Cu (Fm-3m), solute Si on the (100) surface, unreconstructed, with the step along [011], on the vicinal (9 -1 1) surface with terraces 11.4 Å wide, one Si per 7.6 Å of step, with Si in place of a top-layer Cu atom at the step's foot by DFT (PBEsol) -> Δz above the unrelaxed step-edge atoms -1.68 Å, lateral offset from the unrelaxed step edge toward the lower terrace 1.33 Å, closest Si-Cu contact 2.41 Å
gas-phase dissociative electron attachment e⁻ + MoO2Cl(NMe2) → MoO2(NMe2)⁻ + Cl by PBE0-D3(BJ)//ωB97X-D3(BJ) (remark: not checked against measurements) -> thermochemical onset at 0 K 2.94 eV
α-cristobalite SiO2(101) featuring 4.9 non-geminal silanols per nm², after F-for-OH exchange of 4.9 per nm², reaction OH(surface) + 1/2 F2(g) → F(surface) + 1/2 O2(g) + 1/2 H2(g), 1.63 nm^2 surface supercell by rev-vdW-DF2//r2SCAN+rVV10 (remark: not checked against measurements) -> cumulative average reaction energy up to this coverage, starting from zero -0.59 eV
a-Al2O3 (7.2 OH/nm²), reaction PCl3 → PCl2(HO)* + Cl* (in which its P-Cl bond parts, with what it took from the surface in brackets), simulation cell cross-section 1.11 nm² by HSE06-D3(BJ)//r2SCAN+rVV10 (remark: not checked against measurements; a product has no bond to the surface, and might desorb; one patch of a glass that a learned potential made; the slab has a lower form) -> ΔE, separated reactants → adsorbed products, annealed surface -1.42 eV